PdCoO2 (01-15) (R-3m)/CdSe (10-10) (P63mc) interface; r²SCAN+rVV10 with HSE06 band edges (remark: this method failed a lab check: a barrier's change between two metals on one substrate); electron barrier: -0.15 eV; hole barrier: 1.61 eV
Os deposited on Ge (111); r²SCAN with HSE06 band edges; electron barrier: 0.33 eV; hole barrier: 0.32 eV; vs expt.: Os on Ge: Schottky barrier for electrons = 0.4 eV (300 K, n-type, highest reported value)